formula	system	method	remark	result
C2H5 adsorbed on Ru(0001) precovered with 2.0 CH2CHCHCH2 per nm²	1.02 nm² cell	rev-vdW-DF2	-	net atoms-in-molecules (AIM) charge of the adsorbate -0.31 e; change in work function due to adsorption -0.22 eV; wavenumber of the stiffest harmonic adsorbate mode 3009 cm-1
HfCp(NMe2)3 adsorbed on hydroxylated bixbyite In2O3(111), with 3.4 bridging OH per nm²	coverage 0.56 per nm², intact	r2SCAN+rVV10	a bond of the surface opens	net QTAIM charge of the adsorbate 0.09 e; vacuum energy level shift on adsorption -0.03 eV
AlH(CH$_{3}$) adsorbate on Al/Sc-terminated Al$_{3}$Sc(111) with a preadsorbed Me-amd density of 2.5 nm⁻²	2.03 nm² cell, Me-amd: N,N'-dimethylacetamidinate	rev-vdW-DF2	-	net atoms-in-molecules (AIM) charge of the adsorbate -0.35 e; change in work function due to adsorption 0.10 eV; wavenumber of the stiffest harmonic adsorbate mode 3005 cm-1
Rh(hfac)(CO)2 adsorbed on Rh(211) precovered with 5.6 O per nm²	1.78 nm² cell, hfac: hexafluoroacetylacetonate	rev-vdW-DF2	-	net atoms-in-molecules (AIM) charge of the adsorbate -0.52 e; change in work function due to adsorption 0.25 eV; wavenumber of the stiffest harmonic adsorbate mode 3162 cm-1
surface-bound CH$_{3}$CNCH$_{3}$ on aluminum-terminated Ni$_{2}$Al$_{3}$(10$\bar{1}$1)	-	rev-vdW-DF2	-	net atoms-in-molecules (AIM) charge of the adsorbate -2.20 e; work function change upon adsorption at one adsorbate per 1.21 nm² -0.27 eV; wavenumber of the stiffest harmonic adsorbate mode 2988 cm-1
acetic acid adsorbed on bare anatase TiO2(001)	coverage 0.78 per nm², intact	r2SCAN+rVV10	the real surface's reconstruction is left out; the surface is metastable, as it has a lower form; at best metastable, as a reacted form is lower in r2SCAN+rVV10; a bond of the surface opens	net QTAIM charge of the adsorbate 0.07 e; vacuum energy level shift on adsorption 0.27 eV
H2O adsorbed on Mo(110) precovered with 1.1 PhMe per nm²	1.75 nm² cell	rev-vdW-DF2	-	net atoms-in-molecules (AIM) charge of the adsorbate -0.05 e; change in work function due to adsorption -0.15 eV; wavenumber of the stiffest harmonic adsorbate mode 3540 cm-1
Si$_{2}$Cl$_{6}$ adsorbed on the Cl-precovered (6.8 nm⁻²), Co/Si-terminated CoSi(100) surface	1.17 nm² cell	rev-vdW-DF2	-	net atoms-in-molecules (AIM) charge of the adsorbate 0.01 e; change in work function due to adsorption -0.07 eV; wavenumber of the stiffest harmonic adsorbate mode 591 cm-1
CO2 adsorbed on bare Ta(110)	coverage 0.81 per nm², intact	r2SCAN+rVV10	at best metastable, as a reacted form is lower in r2SCAN+rVV10	net QTAIM charge of the adsorbate -1.86 e; adsorbate-induced work function change -0.02 eV